Task: estimate the PBE0-D3(BJ) result for the gas-phase reaction Al(CH2Ph)Cl2 → AlCl2 + CH2Ph (remark: not checked against measurements).
Answer: bond-breaking enthalpy at 298 K 278.0 kJ/mol and entropy of reaction at 298 K and 1 bar 175 J/(mol K)